RPBE ΔSCF on r2SCAN+rVV10 geometries gives an O atom (bonded to H, and to Ti of the surface) of intact adsorbed OH on bare TiN(100) (coverage 0.86 per nm²) (remark: not checked against measurements) a ΔE_B(O 1s) relative to O bound to 2 H in H₂O(g), with the adsorbate-free work function φ added to the Fermi-referenced E_B of -6.19 eV.

HSE06 ΔSCF gives an O atom (bonded to 2 Si at 1.57 to 1.58 Å with an angle of 156°; 3.8 Å from the defect's centre; 2.8 Å into the amorphous SiO2 from the interface at the Si face (0001) of 4H-SiC) at a Si dangling bond (backed by three C) with added F (charge 0; 0.1 Å into the amorphous SiO2 from the interface at the Si face (0001) of 4H-SiC) in a stack of SiO₂ on the polar planes of SiC (4H polytype, model 3) (remark: atoms' shifts narrowly missed their lab check; one small model of the interface) an O 1s BE shift (reference: mean peak position inside the amorphous SiO₂, defect absent) of -0.54 eV.

RPBE ΔSCF on r2SCAN+rVV10 geometries gives an O atom (bonded to C, and to 2 Mo of the surface; one of 2 alike) of intact adsorbed CoCp(CO)2 on adsorbate-free Mo(110) (coverage 0.89 per nm²) (remark: not checked against measurements) a core-level O 1s binding-energy shift (relative to O bonded to C in gaseous CoCp(CO)2, after adding the adsorbate-free surface's work function) of -3.14 eV.

r2SCAN ΔSCF on HSE06 geometries predicts that an O atom (bonded to 4 Al at 1.75 to 2.28 Å; 2.1 Å from the defect's centre; 5.5 Å into the amorphous Al2O3 from the interface) at an O vacancy (charge +2; 4.4 Å into the amorphous Al2O3 from the interface) in a stack of amorphous Al2O3 on amorphous SiO2 (remark: atoms' shifts narrowly missed their lab check; one small model of the interface; includes a wider rearrangement of the stack; not converged with the cell's size) has a defect-induced shift in the O 1s binding energy of the same atom of 1.05 eV.

PBEsol ΔSCF on HSE06 geometries gives an O atom (bonded to 1 Sn at 2.11 Å and 2 In at 2.15 to 2.22 Å; bonded to the added Sn; 6.7 Å into the amorphous In3GaZn2O8 from the interface) at Sn on In's site with added H (charge +2; 7.1 Å into the amorphous In3GaZn2O8 from the interface) in a stack of a-Al₂O₃/a-In₃GaZn₂O₈ stack (remark: atoms' shifts narrowly missed their lab check; one small model of the interface) a defect-induced shift in the O 1s binding energy of the same atom of 0.96 eV, an initial-state term of ΔE_B(O 1s) relative to the same atom in the defect-free model of 0.94 eV and a core-hole screening contribution to the O 1s shift with respect to the same atom in the absence of the defect of 0.02 eV.

r2SCAN ΔSCF predicts that an O atom (of a hydroxyl; neighbours Ga at 1.90 Å (which has 4 O), Zn at 1.99 Å (4 O); H at 0.966 Å; 0.97 Å from the defect) at interstitial H (charge +1; as a hydroxyl; nearest metals Ga at 2.4 Å, Zn at 2.5 Å, Zn at 2.6 Å, Zn at 3.1 Å and Ga at 3.2 Å) in amorphous In-Ga-Zn oxide (In:Ga:Zn = 5:1:3) (remark: a learned potential made the glass; includes a lasting rearrangement of the glass; without the cell's charged background, about 0.2 eV higher per unit of positive charge) has a XPS chemical shift ΔE_b of the O 1s level relative to its mean in the defect-free film of 1.95 eV.

HSE06 ΔSCF on r2SCAN+rVV10 geometries predicts that an O atom (in C4H8O; bonded to C, and to Si of the surface) of reacted butanal (turned into C4H9O2 (with OH from the slab, on Si)) on silanol-terminated SiO₂ (α-cristobalite, (101) face) with 4.9 single ≡Si–OH sites per nm² (coverage 0.61 per nm²) (remark: not checked against measurements; other products may be lower) has a core-level O 1s binding-energy shift (relative to O bonded to C in gaseous butanal) of -0.44 eV.

r2SCAN ΔSCF predicts that the O atom (of those within 4 Å) whose 1s level changes most at an O vacancy holding one H (charge -1; with two electrons trapped on metals) in a-GaZnO (Ga:Zn = 1:5) (remark: not checked against measurements; a learned potential made the glass; without the cell's charged background, about 0.2 eV higher per unit of positive charge; some sites may ionize in a larger cell; most sites are probably less stable than at charge +1) has an average O 1s chemical shift from the mean oxygen binding energy in the defect-free film (6 sites) of -0.48 eV, an O 1s core-level binding energy shift relative to the O average in the defect-free film (minimum over 6 sites) of -1.14 eV and an O 1s core-level binding energy shift relative to the O average in the defect-free film (maximum over 6 sites) of 0.03 eV.

HSE06 ΔSCF on r2SCAN geometries predicts that an O atom (neighbours Ga at 1.84 Å (which has 5 O), Zn at 2.01 Å (4 O), In at 2.13 Å (6 O), In at 2.30 Å (5 O); 3.32 Å from the defect) at an O vacancy holding one H (charge -1; as H on metal; the missing O was bonded to 2 In and 1 Ga; nearest metals Ga at 1.7 Å, In at 1.8 Å, In at 2.2 Å, Ga at 3.3 Å and Zn at 3.5 Å) in amorphous InGaZnO4 (cooled at 3 K/ps) (remark: not checked against measurements; a learned potential made the glass; it may ionize in a larger cell; metals trap two of the electrons, and in HSE06 such forms are almost never as stable as charge +1; without the cell's charged background, about 0.2 eV higher per unit of positive charge) has a XPS chemical shift ΔE_b of the O 1s level relative to its mean in the defect-free film of -0.19 eV.

PBEsol ΔSCF on r2SCAN+rVV10 geometries gives an O atom (bonded to Ru; accepting an H bond from O; one of 2 alike) of intact adsorbed RuO4 on OH-terminated m-ZrO₂(1̄11) (4.5 bridging OH nm⁻²) (coverage 0.75 per nm²) (remark: not checked against measurements; a bond of the surface opens; less sure, as electrons probably drifted into a level that the hole pulls down) an O 1s CLS vs. Ru-bonded O in gas-phase RuO₄ of -3.64 eV.

PBEsol ΔSCF on r2SCAN+rVV10 geometries gives an O atom (in C5H9O2; bonded to H and C; donating an H bond to O) of reacted acetylacetone (enol) (turned into C5H9O2 (with H from the slab, on Si)) on Si(110) slab with every first-layer Si singly terminated by H (coverage 0.80 per nm²) (remark: not checked against measurements; other products may be lower) a core-level O 1s binding-energy shift (relative to O bonded to H and C in gaseous Hacac) of -0.98 eV.

HSE06 ΔSCF on r2SCAN geometries predicts that Cu in an interstitial position (Cuᵢ) in monoclinic HfO₂ in P2₁/c, monoclinic (charge -1, atom: O with 1 Cu at 1.95 Å and 3 Hf at 2.14 to 2.18 Å, 2.0 Å from the defect) (remark: such values missed their lab check) has an O 1s core-level shift relative to the same site in the perfect crystal of 0.20 eV and an O 1s binding energy minus its site-averaged value in the defect-free lattice of -0.06 eV.

HSE06 ΔSCF on r2SCAN geometries predicts that a random atom in amorphous In-Ga-Zn oxide (In:Ga:Zn = 4:1:1) (defect-free) (remark: not checked against measurements; a learned potential made the glass) has an average O 1s chemical shift from the mean oxygen binding energy in the defect-free film (32 sites) of 0.02 eV, an O 1s core-level binding energy shift relative to the O average in the defect-free film (minimum over 32 sites) of -0.47 eV, an O 1s core-level binding energy shift relative to the O average in the defect-free film (maximum over 32 sites) of 0.88 eV, a dispersion (1 s.d.) of oxygen 1s core-level shifts among 32 sites of 0.33 eV, an average O 1s binding energy of the 7 sites bonded to 2 In and 1 Ga minus the average for O in the defect-free film of 0.00 eV and a ΔE_B(O 1s) relative to the O average in the defect-free film (mean of the 3 sites coordinated to 2 In, 1 Ga and 1 Zn) of 0.35 eV.

HSE06 ΔSCF gives an O atom (bonded to 1 Si at 1.63 Å and 1 Hf at 1.99 Å with an angle of 103°; 2.2 Å from the defect's centre; 0.5 Å into the amorphous SiO2 from the interface) at interstitial H (charge -1; 1.3 Å into the amorphous SiO2 from the interface) in a stack of HfO₂ (monoclinic, (001) orientation) on SiO₂ (amorphous) (remark: atoms' shifts narrowly missed their lab check; one small model of the interface; not converged with the cell's size) a defect-induced shift in the O 1s binding energy of the same atom of -3.17 eV.

LAK ΔSCF on r2SCAN geometries gives an O atom (neighbours Ga at 1.86 Å (which has 4 O), Zn at 2.02 Å (4 O), Zn at 2.10 Å (4 O), In at 2.34 Å (5 O); 2.66 Å from the defect) at interstitial H (charge -1; as H on metal; nearest metals Ga at 1.7 Å, In at 1.9 Å, Zn at 2.7 Å, In at 3.1 Å and Zn at 3.2 Å) in amorphous 1:1:2 indium-gallium-zinc oxide (remark: not checked against measurements; a learned potential made the glass; usually not the lowest form at this charge; without the cell's charged background, about 0.2 eV higher per unit of positive charge) a XPS chemical shift ΔE_b of the O 1s level relative to its mean in the defect-free film of 0.45 eV.

r2SCAN ΔSCF on r2SCAN+rVV10 geometries predicts that an O atom (bonded to O of the surface; accepting 2 H bonds from O) of adsorbed atomic O on 4H-SiC(0001) with each outermost Si capped by one OH (coverage 1.02 per nm²) (remark: not checked against measurements; an idealized termination; at best metastable, as a reacted form is lower; less sure, as electrons probably drifted into a level that the hole pulls down) has an E_B(O 1s) − E_B(O 1s of O bonded to 2 H in gas-phase H₂O) of -3.63 eV and a final-state contribution to the O 1s core-level shift relative to O bonded to 2 H in gas-phase H₂O of -3.87 eV.